Calculated properties

Q: What does r²SCAN+rVV10 give for rock-salt AgI?
A: The calculated gap's slope with the logarithm of the volume is 2.90 eV, the gap's slope with pressure is -67.1 meV per GPa and the calculated least direct gap's slope with the logarithm of the volume is -4.44 eV.

Task: estimate the DFT (r2SCAN) result for lanthanum ruthenium iridium oxide (LaRuIrO₆) (P312).
Answer: formation energy -1.77 eV per atom

Task: estimate the hybrid DFT (HSE06) result for strontium calcium rhodium hydride (SrCaRhH₅) (P4/nmm).
Answer: calculated least direct gap 1.22 eV

Q: What does DFT (PBE) give for yttrium nickel platinum oxide (Y₂NiPtO₆) (P2₁/c)?
A: The largest atomic moment is 1.45 μB, the magnetisation is 0.20 T and the lead of parallel spins over the best other order is 5 meV per magnetic atom.